DFT results

aluminium nitride, boron–sulfur complex (BAl–SN), charge 0, spin 1/2, about Cs symmetry, nucleus: N with 1 B at 1.60 Å and 3 Al at 1.90 to 1.93 Å, 1.6 Å from the atom with the most spin, mean of 2 alike by HSE06 hybrid DFT (remark: this charge is never the stable one) → atomic p spin population ρp (PAW sphere) 0.009 electrons